First-principles data

## As₃Ga₃Sc₁₀ (P6̄2m, #189), silicon-on-gallium substitution (SiGa), 1 in 6
r2SCAN+SOC results
remark: doubtful: it includes the strain energy of another functional's geometry
substitution energy: -0.51 eV

## PTa (I4₁md, #109), bismuth-on-phosphorus substitution (BiP), 1 in 18
rev-vdW-DF2 results
remark: doubtful: it includes the strain energy of another functional's geometry
substitution energy: 4.43 eV

## Bi3S4 (R-3m), Se substituting for S (3-fold site), 1 in 16
LDA results
substitution energy: 0.05 eV

## Al₅Co₂RhRu₂ (P1, #1), nickel-on-cobalt substitution (NiCo) (14-fold site), 1 in 6
PBEsol results
substitution energy: -0.32 eV

## AsCu₃S₄ (P4̄3m, #215), niobium-on-copper substitution (NbCu), 1 in 12
r²SCAN results
substitution energy: -1.35 eV

## In₂Ni₃Se₂ (R3̄m, #166), iron-on-nickel substitution (FeNi), 1 in 12
r2SCAN+rVV10 results
substitution energy: 0.52 eV

## L10 IrNb, molybdenum-on-niobium substitution (MoNb), 1 in 16
MACE-MPA-0 (machine-learned potential) results
substitution energy: 0.43 eV

## O₇PbTi₃ (P2₁/m, #11), indium-on-titanium substitution (InTi) (site 3 of 3), 1 in 12
r²SCAN results
substitution energy: 6.53 eV

## Al₇Ba₃Mg₂ (C2/m, #12), lithium-on-magnesium substitution (LiMg), 1 in 6
HSE06 results
remark: doubtful
substitution energy: -0.08 eV

## Cu₂S₄SnZn (I4̄2m, #121), sodium-on-zinc substitution (NaZn), 1 in 4
PET-OMAD-S (machine-learned potential) results
substitution energy: 0.15 eV

## 1T-SiTe₂, niobium-on-silicon substitution (NbSi), 1 in 18
optB88-vdW results
substitution energy: -1.31 eV

## YZrGe (I4/mmm), Al substituting for Ge, 1 in 10
r²SCAN results
substitution energy: 1.51 eV